## individual Al adatom on Cu(110) at +3% (tensile) in-plane biaxial strain
r2SCAN+rVV10 results
remark: this method missed its lab check on metal adatoms; the adatom is metastable, as it's lower once it enters or rearranges the surface
Ead, free-atom reference (negative for exothermic adsorption): -4.108 eV